Calculated properties

Calculations on a V_O defect in the vicinity of the interface between a-Al₂O₃ and the (001) surface of SnO (d = 1.5 Å from interface 2 into a-Al₂O₃, local coordination 3 × Al) with HSE06+D3(BJ) (remark: one site in one model; shallow levels aren't counted) yield a stable charge across the gap of SnO of 0.00 e.